First-principles data

Q: What does r2SCAN ΔSCF on r2SCAN+rVV10 geometries give for a Hf atom (bonded to 12 C) of intact adsorbed HfCp2Me2 on clean Ru(0001) (at a coverage of 0.99/nm²) (remark: its lab check passed, but had no case like this; its calibration, in a metal, may not carry over; at best metastable, as a reacted form is lower; a charge-transfer final state, so the main line may lie higher; less sure for a transition metal in a compound)?
A: The core-level Hf 4f7/2 binding energy (from the Fermi level, calibrated to one measured line) is 15.85 eV.

Q: What does r2SCAN+rVV10 give for Si(nPr)(OMe)3 adsorbed on W(110), with half a layer of O in threefold hollows (2×1) (molecular adsorption, coverage 0.59 nm⁻²) (remark: not checked against measurements)?
A: The adsorption energy (negative if bound) is -1.64 eV.

Task: estimate the rev-vdW-DF2 result for the band of the bend of OH bonded to Mo (one mode per cell) at the reacting site after the step O-MoCl4* + H2O + H2O → O-MoCl3(OH)* + HCl + H2O (earlier: MoCl5 binds at O-H and loses Cl as HCl) on SiO2(101) (α-cristobalite, 4.9 single silanols/nm²) (in-plane cell area of 1.6 nm²) (remark: not checked against measurements; the product may have lower forms).
Answer: infrared intensity (per cell, field normal to the surface) 28 km/mol

Task: estimate the TASK result for an N vacancy near the interface of Si3N4 on polar Al0.25Ga0.75N surfaces (3.7 Å into amorphous Si3N4 from interface 2 (N face, (000-1), of Al0.25Ga0.75N), site bonded to 3 Si) (remark: one site in one model; one charge is only metastable; the glass itself may hold the carrier; the same calculation in HSE06 missed its lab check).
Answer: transition level above valence band of Al0.25Ga0.75N (+2/+1) -0.01 eV

Task: estimate the harmonic transition-state theory on RPBE//rev-vdW-DF2 result for the reaction SiOC(CF3)(CHC(CF3)(O))* → hfac* + Si* on Rh(111) (hfac: hexafluoroacetylacetonate).
Answer: log10 of the forward rate constant in s⁻¹ (200 °C) 4.8, log10 of the forward rate constant in s⁻¹ (300 °C) 6.2, log10 of the forward rate constant in s⁻¹ (400 °C) 7.3 and log10 of the backward rate constant in s⁻¹ (300 °C, per site at unit coverages) 8.9

Task: estimate the optB88-vdW//rev-vdW-DF2 result for CHC(CF3)O on Cu(111) (remark: the same calculation in rev-vdW-DF2 missed its lab check).
Answer: formation energy (against CH4(g), H2O(g), HF(g) and H2(g)) 5.45 eV

Q: What does DFT (r2SCAN) give for tantalum impurity atoms dissolved in Ti5Si3 (pentatitanium trisilicide) (No. 193) (element-rich limits at μi = μi(pure element) or where a vacancy formation energy reaches zero, other compounds neglected) (remark: not checked against measurements)?
A: The equilibrium activation energy of diffusion as an interstitial, from its most stable site (Ti-rich) is 3.93 eV and the equilibrium activation energy of diffusion as an interstitial, from its most stable site (Si-rich) is 5.23 eV.

Task: estimate the LAK on r2SCAN geometries result for an O atom (bonded to 1 In, 1 Ga and 1 Zn; 2.60 Å from the defect) at an O vacancy holding two H (charge 0; as two H on metals; the missing O was bonded to 2 In, 1 Ga and 1 Zn; nearest metals Ga at 1.8 Å, In at 2.2 Å, In at 2.3 Å, Zn at 2.3 Å and In at 3.6 Å) in a-InGaZnO4 model prepared by cooling at 270 K/ps (remark: such values missed their lab check; a learned potential made the glass).
Answer: quadrupole coupling C_Q of ¹⁷O 4.63 MHz

Q: What does r2SCAN+rVV10 give for an O interstitial (O_i) in AlSb (aluminum antimonide)?
A: The Bader charge of the O atom (defect charge 0) is -1.47 e and the Bader charge of the O atom (defect charge -2) is -1.79 e.

Task: estimate the r2SCAN-D4//ωB97X-D3(BJ) result for gaseous SnMe2(iPr) (name: isopropyldimethyltin) (remark: not checked against measurements).
Answer: vertical ionization energy 7.03 eV, adiabatic ionization energy 6.29 eV, vertical electron affinity 0.89 eV, adiabatic electron affinity 1.59 eV and anion vertical detachment energy 1.91 eV

Task: estimate the optB88-vdW//r2SCAN+rVV10 result for the reaction Mo(CO)6 → Mo(CO)5* + CO* on NiAl (110), bare (A = 0.92 nm² per cell) (remark: r2SCAN+rVV10 missed its lab check on barriers).
Answer: activation barrier (from the adsorbed state) 0.02 eV and transition-state energy (relative to the separated reactants) -0.37 eV

Task: estimate the DFT (PBEsol) result for the band of the bend of OH bonded to two Zr (the lower in wavenumber of 2 such; 2 modes per cell) at the reacting site before the step O-H* + HfCl4 → O-HfCl3* + HCl on hydroxylated m-ZrO2(-111) (4.5 μ-OH per nm²) (in-plane cell area of 1.3 nm²) (remark: not checked against measurements).
Answer: infrared intensity (per cell, field normal to the surface) 75 km/mol

Q: What does PBE0-D3(BJ)/SMD//B3LYP-D4 give for the aqueous cleavage of the Si-N bond of SiF3-N(SiH3)2 (a cluster model of silicon nitride) by HF with acetic acid (3 further explicit waters, etchant at 1 mol/L, its parts already together, associative path) (remark: this method missed its lab check; ωB97M-V's Si-N barriers are far below those from measured etch rates)?
A: The Gibbs energy barrier at 25 °C (largest rise from the reactants or any minimum reached first, even off the path) is 34.1 kJ/mol and the log10 of the Eyring rate per bond in s⁻¹ (25 °C, 1 mol/L of preassociated etchant) is 6.8.

Task: estimate the DFT-LDA result for wurtzite BeO with Mg on 4.17% of the cation sites (stress-free, one quasi-random Be46Mg2O48 cell, single domain) (remark: not checked against measurements).
Answer: elastic constant C11 436 GPa, elastic constant C12 135 GPa, elastic constant C13 105 GPa, elastic constant C33 464 GPa and elastic constant C44 135 GPa

Task: estimate the PBEsol on r2SCAN geometries result for the γ-line for a rigid shift of 1/6[11-2] on the (111) plane of Au1 Cu1 (No. 123) (remark: not checked against measurements).
Answer: fault energy after the whole slip (relaxed only along the normal) 222 mJ/m²

Q: What does hybrid DFT (HSE06) give for a vacancy of Se in free-standing monolayer 1T-SnSe2 (remark: such sites, shapes and spins missed their lab check)?
A: The net spin moment (charge +2) is 0.0 μB, the net spin moment (charge +1) is 1 μB, the net spin moment (charge 0) is 0.0 μB and the net spin moment (charge -2) is 0.0 μB.